[HSE06] MgAg2SnSe4 (No. 82), Pb dopant on a Sn site (PbSn), 1/4 substitution: calculated E_LUMO − E_HOMO = 0.928 eV
[HSE06] CaLa2RuO6 (No. 14): calculated E_LUMO − E_HOMO = 1.958 eV, maximum atom-resolved spin moment = 1.367 μB
[HSE06] CaMgGa2 (No. 225), Zn dopant on a Mg site (ZnMg), 1/8 substitution: calculated E_LUMO − E_HOMO = 0.000 eV
[r2SCAN] hexagonal Mg3BN3, Se dopant on a B site (SeB), Se doping level: 25%: calculated E_LUMO − E_HOMO = 0.000 eV
[HSE06] Mg8Si8SeO23 (No. 6): calculated E_LUMO − E_HOMO = 5.463 eV
[LDA] As5Te7I (No. 1), Si dopant on an As site (SiAs) (site 1 of 5), 1/10 substitution: calculated E_LUMO − E_HOMO = 0.000 eV
[HSE06] TaRu2In (P4/mmm), Sn substituting for In, 1 in 8: calculated E_LUMO − E_HOMO = 0.000 eV
[HSE06] AuAgS4 (P2/c), neutral Ag-on-Au antisite, 24-atom cell: calculated E_LUMO − E_HOMO = 0.473 eV
[r²SCAN+D3(BJ)-ATM] scheelite ScVO4, Nb dopant on a Sc site (Nb_Sc), 1/8 substitution: calculated E_LUMO − E_HOMO = 0.387 eV
[HISS] HfZrTiPd2Ni2As4 (No. 6), Sb dopant on an As site (SbAs) (8-fold site), 1/16 substitution: calculated E_LUMO − E_HOMO = 0.000 eV
[HSE12s] ilmenite-type ZnTiO3, Ge dopant on a Zn site (GeZn), 1/8 substitution: calculated E_LUMO − E_HOMO = 2.760 eV
[MS0] InGa5AlSb7 (Cm), neutral Ga vacancy (site 5 of 5), 28-atom cell: calculated E_LUMO − E_HOMO = 0.000 eV
[optB88-vdW] SnGe4Si7 (No. 156): calculated E_LUMO − E_HOMO = 0.000 eV
[r2SCAN] In12Ga3SiN14 (No. 82): calculated E_LUMO − E_HOMO = 0.000 eV
[optB88-vdW] SnPt4S3Se7 (P3m1): calculated E_LUMO − E_HOMO = 0.070 eV
[LDA] NiN2S2 (No. 12), neutral Ni vacancy (VNi), 35 atoms/cell: calculated E_LUMO − E_HOMO = 0.000 eV
[PBEsol] Pb3SSeTe (No. 12): calculated E_LUMO − E_HOMO = 0.197 eV
[BLYP] Hf2WIrO8 (No. 65): calculated E_LUMO − E_HOMO = 0.000 eV
[HISS] Co2As2O7 (No. 1), neutral F in an interstitial position (F_i), 33 atoms/cell (remark: not the ground state): calculated E_LUMO − E_HOMO = 1.675 eV, total magnetization of the cell = 19 μB, maximum atom-resolved spin moment = 3.271 μB
[HSE06] HfPtSi (No. 62), Sn dopant on a Pt site (SnPt), 1/8 substitution: calculated E_LUMO − E_HOMO = 0.000 eV
[DD-r²SCANH] Na4MgSi2Se6 (No. 5), neutral Se-on-Na antisite (SeNa) (site 1 of 4), 26 atoms/cell: calculated E_LUMO − E_HOMO = 1.516 eV, total magnetization of the cell = 1 μB, maximum atom-resolved spin moment = 0.425 μB
[LDA] Pb3SnSe2Te2 (No. 99): calculated E_LUMO − E_HOMO = 0.197 eV
[LDA] PtCuPS2 (No. 36), neutral Cu-on-Pt antisite (CuPt), 30 atoms/cell: calculated E_LUMO − E_HOMO = 0.000 eV
[HSE06] MgSnBi2 (I-42d) (remark: doubtful: the k-points may have missed a band edge, or a crossing of bands): calculated E_LUMO − E_HOMO = 0.020 eV